| Formula | Method | Remark | Adatom adsorption energy, E_ads = E(slab+atom) − E(slab) − E(atom) [eV] |
|---|---|---|---|
| Ru monomer on Cu(110) | GGA-PBEsol | the same calculation in r2SCAN+rVV10 missed its lab check on metal adatoms; the adatom is metastable, as it's lower once it enters or rearranges the surface | -5.108 |
| isolated Mo adatom on Ru(0001) covered with 0.25 ML of O | GGA-PBEsol | the same calculation in r2SCAN+rVV10 missed its lab check on metal adatoms; the adatom is metastable, as it's lower once it enters or rearranges the surface; the added element's arrangement is assumed | -6.201 |